First-principles data

Crystal & Symmetry & System & Functional & 900 K Seebeck coefficient when doped to 1e+18 carriers per cubic centimeter [μV K⁻¹] & 900 K Seebeck coefficient when doped to 1e+19 carriers per cubic centimeter [μV K⁻¹] & 900 K Seebeck coefficient when doped to 1e+20 carriers per cubic centimeter [μV K⁻¹] & 900 K Seebeck coefficient when doped to 1e+21 carriers per cubic centimeter [μV K⁻¹] \\
\hline
SrBiO3 & P21/c & electrons & HSE06 with spin–orbit coupling & -537 & -367 & -200 & -89 \\